r²SCAN+rVV10 gives the reaction Ga-O + CH3OH → Ga-OCH3 + H-O of one molecule with one Ga-O bond in InGaZnO4 in the amorphous state (for cleavage of one 1.84 Å bond selected for a low transition-state energy, where the attacked Ga has 4 O neighbors and the departing O has 3 Ga neighbors, with angles of 114° and 152° to the bond at that O) (remark: this method missed its lab check on reaction energies; a learned potential made the glass; other bonds change too; the search is unsure in glasses with a metal; the attacked bond doesn't fully break) a ΔGr (T = 25 °C, pi = 1 bar for every gas) of 1.16 eV, a ΔGr (T = 400 °C, pi = 1 bar for every gas) of 1.92 eV and a ΔGr (T = 900 °C, pi = 1 bar for every gas) of 2.90 eV.